First-principles data

A platinum-for-silver substitution in Ag<sub>3</sub>SbS<sub>4</sub> (space group #31) was studied in the study of a defect (r²SCAN, against HSE06's band edges), where its defect's formation energy in mid-gap, under the growth that favours it equals 2.12 eV and its defect's formation energy in mid-gap on its cheapest site, under the growth that favours it equals 2.12 eV.
A neutral O vacancy in Gd2Ru2O7 (space group Fd-3m) was studied in r²SCAN, where its change of the net moment by a vacancy equals 0.00 μB.
KNa<sub>2</sub>BaFeTi<sub>3</sub>Si<sub>4</sub>O<sub>18</sub> (space group #1) was studied in r²SCAN+U, where its density equals 3.59 g/cm³ and its energy above competing phases equals 9 meV/atom.
The (110) face of B2 CoGa was studied in r²SCAN, where its adsorption energy of H by r2SCAN equals -0.38 eV, its adsorption energy of O by r2SCAN equals 0.06 eV and its adsorption energy of H less that of O by r2SCAN equals -0.44 eV.